Simulation summary

compound  system  theory  remark  binding energy of the Cu 2p3/2 photoemission line (zero at the Fermi level, calibrated using one measured line) [eV]  copper 2p3/2 core-electron binding energy shift (ΔCEBE) from the same level in the substrate [eV]
bare Cu(111) surface  surface Cu atom (bonded to H and 9 Cu, and to Al of the adsorbate; 0.1 Å above the adsorbate-free surface's top heavy atom; one of 2 alike) beside intact adsorbed AlH3(NEtMe2), surface coverage 1.14 nm⁻²  PBEsol ΔSCF on r2SCAN+rVV10 geometries  its lab check passed, but had no case like this; at best metastable, as a reacted form is lower  933.26  0.45